Simulation summary

When neutral v_Hf in Hf₃N₈Si₃ [R3] (28-atom cell, from the pure elements) is calculated with LDA (remark: doubtful: it includes the strain energy of another functional's geometry), the formation energy is 11.89 eV.
We ran MACE-MPA-0+D3(BJ) (machine-learned potential) on LiMgN [Pnma] and found that its volume is 10.1 Å³ per atom.
When CuPt-ordered GaP₀.₅As₀.₅(112̄0) surface (7.8 Å film) is calculated with PBEsol, the mean distance to the nearest neighbour is 2.359 Å, the distance between the film's outermost nuclei is 6.581 Å and the shortest distance between two atoms is 2.324 Å.
When AsI₃ (arsenic(III) iodide) [R3̄] is calculated with PBE+D3(BJ), the formation energy is -0.54 eV per atom. Experiment gives AsI3 (R-3) a formation enthalpy of -13.7 kcal/mol (298 K).
We ran revPBE+D3(BJ) on the (10-10) surface of wurtzite CdS [P63mc] (10.7 Å film) and found that its electron affinity is 4.14 eV. When CdS (P63mc) is measured, the electron affinity is 4.5 eV.
We ran PBEsol on Cu₃Ge (copper germanide) [P6̄m2] and found that its density of states within about 0.4 eV of the Fermi level is 0.336 states/eV per atom.
We ran LDA on a 2D sheet of Nb₃S₃Se₂Te (remark: doubtful: the cell and its end members may not have kept one structure) and found that its energy of mixing from NbSSe and NbSTe as such sheets is -3.538 meV/atom.
We ran LDA on As₃Cs₈I₄Mg₄Sb [P1] and found that its energy of mixing from Cs2MgAsI and Cs2MgSbI in the Ima2 structure is -0.374 meV/atom.
When a 2D sheet of BiSbSnTe₄ [R3̄m] (1 layer) is calculated with LAK (remark: doubtful), the ionization energy is 4.81 eV.
When intermetallic ZrW₆ [Fmmm] is calculated with r2SCAN, the lattice constant a is 3.187 Å, the lattice constant b is 4.559 Å, the lattice constant c is 32.04 Å, the density is 17.04 g/cm³, the mean distance to the nearest neighbour is 2.729 Å and the mean distance from Zr to its 8 nearest neighbours is 2.865 Å.
We ran PW91 on the (10-10) surface of hcp Ru [P63/mmc] (9.3 Å film) and found that its work function is 4.57 eV. Measurements on the (10-10) surface of Ru (P63/mmc) find a work function of 4.6 eV (single crystal, (10-10) face, recommended from several methods).
When a thin (100)-oriented layer of ordered PtGe₀.₅Si₀.₅ (about 7 Å thick ({110} on the underlying tetragonal axes), with Sn for the outermost Ge) is calculated with LDA, the density of states within about 0.2 eV of the Fermi level is 0.343 states/eV per atom.
We ran HSE03 on ordered Ge₀.₉Sn₀.₀₅Si₀.₀₅ [Cm] and found that its theoretical band gap is 0.56 eV.
We ran PBEsol on B_C (site 2 of 2) in Zr₅Al₂C₃ (zirconium aluminum carbide) [C2/m] (1 in 9) and found that its lattice constant a is 5.734 Å, its lattice constant b is 3.311 Å, its lattice constant c is 17.32 Å, its mean distance from the doped site to its 6 nearest neighbours is 2.333 Å and its change in volume per atom is 0.920 %.
We ran PBEsol on Remeika phase Co₄La₃Sn₁₃ and found that its formation energy is -0.48 eV per atom.
We ran PET-OMAD-S (machine-learned potential) on H₂MgO₅W [P1̄] and found that its bulk modulus is 53 GPa.